Crystal  Symmetry  System  Method  Remark  Result
SnSi5C4Ge2  Pm  neutral vacant Si site (site 2 of 5), 24-atom cell  mBEEF  doubtful  DOS near E_F (about ±0.4 eV) 0.121 states/eV per atom
tantalum tungsten vanadium sulfide (TaWV2S8)  P-6m2  Cl on the S site (site 4 of 4), 1 in 24  MS0  -  DOS near E_F (about ±0.4 eV) 0.402 states/eV per atom; degree of spin polarisation around E_F 6.15 %; total spin moment m_s of the cell 7.512 μB; largest local spin magnetic moment μ_spin 1.170 μB
Zr2MnCu  P4/mmm  (110) surface, 4.5 Å film  r2SCAN  -  avg. NN distance r_NN 2.641 Å; geometric slab thickness excluding atomic radii 2.574 Å; shortest interatomic distance 2.627 Å
Al3As2Sb  P1  neutral As vacancy (site 1 of 4), 24-atom cell  r2SCAN  -  computed HOMO-LUMO gap 0.000 eV
barium cerium platinum oxide (Ba2CePtO6)  Fm-3m  neutral vacant O site, 40-atom cell, from the pure elements  SevenNet-l3i5+D3(BJ) (machine-learned potential)  -  E_form 2.96 eV
silver selenide (Ag5Se4)  I4/m  -  PBEsol  -  computed electronic band gap 0.00 eV
Nb3WS8  Cm  -  r2SCAN+D3(BJ)  -  DOS near E_F (about ±0.4 eV) 0.532 states/eV per atom
FeNiTe  P-3m1  -  LDA  -  elastic constant C13 20.62 GPa; elastic constant C33 59.06 GPa; elastic constant C44 18.02 GPa; largest local spin magnetic moment μ_spin 2.152 μB; E_MAE (easy axis > 0) -0.019 meV atom⁻¹; MCA energy density (+ easy axis, − easy plane) -0.180 MJ/m³
ScHfRhZn intermetallic  P4mm  -  PET-OMat-S (machine-learned potential)  -  isotropic shear modulus μ (Hill approximation) 34.62 GPa; E_VRH 93.75 GPa; elastic constant C11 133.4 GPa; elastic constant C12 112.1 GPa; elastic constant C13 82.64 GPa; elastic constant C33 143.6 GPa
La4AsTe3  Cmmm  Cl on the Te site (site 2 of 2), 1 in 12  HSE06  -  DOS near E_F (about ±0.4 eV) 0.425 states/eV per atom
CaYPd4Al2  P-6m2  -  r2SCAN  -  volume 19.1 Å3/atom
Fe2Pt3Ni3 intermetallic  I4122  neutral Fe antisite on the Pt site (next to 4 Fe, 4 Ni and 4 Pt), 32-atom cell  PBEsol  -  average nearest-neighbor outward relaxation at the defect site -0.039 Å; maximum host-atom displacement 0.049 Å
W3MoGe2Si6  C2/m  -  r2SCAN  -  lattice parameter along the a axis 8.532 Å; unit-cell edge length b 3.237 Å; c-axis length 12.53 Å
Sr2CuGe2O7  P-421m  (1 0 0) surface, 12.4 Å film  r2SCAN+D3(BJ)  -  largest local spin magnetic moment μ_spin 0.652 μB
LiIrSn4 intermetallic  Fmmm  Au on the Li site, 1 in 4  r2SCAN  -  DOS near E_F (about ±0.4 eV) 0.231 states/eV per atom
TiV3Ru8Ni4 intermetallic  I4/mmm  -  r2SCAN  -  DOS near E_F (about ±0.4 eV) 0.811 states/eV per atom; VRu2Ni–TiRu2Ni mixing energy (P4/mmm endmembers as reference) -1.731 meV atom⁻¹